InGaZnO₄ (amorphous), Zn atom (bonded to 4 O; 2.53 Å from the defect) at interstitial H (charge -1; as a hydroxyl; nearest metals In at 2.4 Å, Zn at 2.5 Å, Ga at 2.6 Å, Zn at 2.9 Å and In at 3.0 Å) by LAK on r²SCAN geometries (remark: such values missed their lab check; a learned potential made the glass; the structure isn't a minimum in HSE06; it may ionize in a larger cell; metals trap two of the electrons, and in HSE06 such forms are almost never as stable as charge +1) → electric quadrupole interaction constant C_Q(⁶⁷Zn) 21.4 MHz
amorphous In-Ga-Zn-O (In:Ga:Zn = 1:3:6), Zn atom (neighbours O at 1.92, 1.95 and 2.02 Å; H at 1.65 Å; nearest metal Zn at 2.99 Å; 1.65 Å from the defect) at an O vacancy holding one H (charge -1; as H on metal; the missing O was bonded to 1 In, 2 Ga and 1 Zn; nearest metals Ga at 1.7 Å, Ga at 1.7 Å, Zn at 1.9 Å, In at 2.6 Å and Ga at 3.2 Å) by r2SCAN (remark: such values missed their lab check; a learned potential made the glass; metals trap two of the electrons, and in HSE06 such forms are almost never as stable as charge +1; the sign means little, as η is near 1) → electric quadrupole interaction constant C_Q(⁶⁷Zn) 13.8 MHz, quadrupole asymmetry parameter η 0.94
amorphous In-Zn oxide (In:Zn = 1:3), Zn atom (bonded to 5 O at 1.95 to 2.39 Å), defect-free, quenched sample 1 by HSE06 on r²SCAN geometries (remark: such values missed their lab check; a learned potential made the glass) → electric quadrupole interaction constant C_Q(⁶⁷Zn) -16.3 MHz
amorphous In-Ga-Zn-O (In:Ga:Zn = 1:1:4), Zn atom (bonded to 4 O; to 5 O without the defect; 3.81 Å from the defect) at interstitial H (charge -1; as a hydroxyl; nearest metals Zn at 2.5 Å, Zn at 2.6 Å, In at 2.7 Å, In at 2.8 Å and Zn at 2.9 Å) by r2SCAN (remark: such values missed their lab check; a learned potential made the glass; it may ionize in a larger cell; metals trap two of the electrons, and in HSE06 such forms are almost never as stable as charge +1; the sign means little, as η is near 1) → electric quadrupole interaction constant C_Q(⁶⁷Zn) -15.0 MHz, quadrupole asymmetry parameter η 0.94
amorphous In-Ga-Zn oxide (In:Ga:Zn = 5:1:6), Zn atom (bonded to 5 O; to 4 O without the defect; 3.92 Å from the defect) at interstitial H (charge -1; as a hydroxyl; nearest metals Zn at 2.4 Å, Zn at 2.5 Å, In at 2.6 Å, In at 2.6 Å and In at 3.1 Å) by r2SCAN (remark: such values missed their lab check; a learned potential made the glass; it may ionize in a larger cell; metals trap two of the electrons, and in HSE06 such forms are almost never as stable as charge +1; includes a lasting rearrangement of the glass) → electric quadrupole interaction constant C_Q(⁶⁷Zn) 18.1 MHz, quadrupole asymmetry parameter η 0.35